| formula | symmetry | system | functional | result |
|---|---|---|---|---|
| SnY2Te4 | Cm | P = 1.5 GPa | HSE06 | lattice constant a 15.60 Å; lattice constant b 4.341 Å; lattice constant c 7.825 Å; density 5.701 g/cm³; mean distance to the nearest neighbour 3.006 Å; shortest distance from Y to its first shell of neighbours 2.992 Å |
| V2SSe3 | Pmn21 | - | TASK | calculated band gap 0.00 eV |
| C4H14Cl2CoN2O6 | P2_1/c | - | HISS | net moment 0.10 μB per atom |
| CuNiY | Pmma | (100) biaxial strain, ε = +2% | r2SCAN | longest distance from Y to its first shell of neighbours 3.216 Å; strain normal to the (100) plane -2.416 % |